Computed values

Crystal  Space group  Theory  Result
Rb2CoMnS4  Fddd  r²SCAN+rVV10  nearest neighbours (Co–S) 2.21 Å; nearest neighbours (Mn–S) 2.22 Å; nearest neighbours (Rb–S) 3.38 Å
BaCa2RuO5  Immm  r²SCAN  nearest neighbours (Ru–O) 1.94 Å; nearest neighbours (Ca–O) 2.30 Å; nearest neighbours (Ba–O) 2.88 Å
Ti5Mn4Sn  P4/mmm  r²SCAN  nearest neighbours (Ti–Mn) 2.63 Å; nearest neighbours (Ti–Sn) 2.91 Å
AgInSn3  C2/m  r²SCAN  nearest neighbours (Ag–Sn) 2.95 Å; nearest neighbours (Ag–In) 2.98 Å
Cu6MgOF11  P1  r²SCAN  nearest neighbours (Cu–F) 1.86 Å; nearest neighbours (Cu–O) 1.87 Å; nearest neighbours (Mg–F) 1.92 Å
BaCu3Ti4O12  Im-3  r²SCAN  nearest neighbours (Cu–O) 1.98 Å; nearest neighbours (Ti–O) 1.99 Å; nearest neighbours (Ba–O) 2.69 Å
C14H10CuN2O11Sr  P-1  r²SCAN+rVV10  nearest neighbours (O–H) 0.97 Å; nearest neighbours (C–H) 1.08 Å; nearest neighbours (C–O) 1.23 Å; nearest neighbours (C–N) 1.33 Å; nearest neighbours (C–C) 1.38 Å; nearest neighbours (Cu–N) 1.89 Å
CsAgPaS3  Cmcm  r²SCAN+rVV10  nearest neighbours (Ag–S) 2.49 Å; nearest neighbours (Pa–S) 2.77 Å; nearest neighbours (Cs–S) 3.49 Å
SrIn2SnBi2  Pmc2_1  r²SCAN+rVV10  nearest neighbours (Sn–Bi) 3.01 Å; nearest neighbours (In–Bi) 3.07 Å; nearest neighbours (In–In) 3.30 Å; nearest neighbours (Sr–Bi) 3.38 Å
Rb2MgZnP2  Ibam  r²SCAN+rVV10  nearest neighbours (Zn–P) 2.53 Å; nearest neighbours (Mg–P) 2.61 Å; nearest neighbours (Rb–P) 3.30 Å
Co3Ge7  Im-3m  r²SCAN  nearest neighbours (Co–Ge) 2.45 Å
Cs6VAs4  P6_3mc  r²SCAN+rVV10  nearest neighbours (V–As) 2.35 Å; nearest neighbours (Cs–As) 3.56 Å